Computed values

Q: What does PET-OMat-S+D3(BJ) (machine-learned potential) give for Zr on the Bi site (Zr_Bi) in pyroxene-type BiGaO3 (1 in 8)?
A: The substitution energy is -4.73 eV.

Q: What does DFT-LDA give for Mg on the Ta site (Mg_Ta) in 2H-tantalum diselenide (P63/mmc) (1 in 8) (remark: doubtful: it includes the strain energy of another functional's geometry)?
A: The substitution energy is 1.74 eV.

Q: What does DFT (PBEsol) give for Re on the Ta site (Re_Ta) in hexagonal tantalum disilicide (1 in 18)?
A: The substitution energy is 0.79 eV.

Task: estimate the DFT (PBEsol) result for Ta on the Zr site (Ta_Zr) in ZrPdSi (Pnma) (1 in 8).
Answer: substitution energy 1.24 eV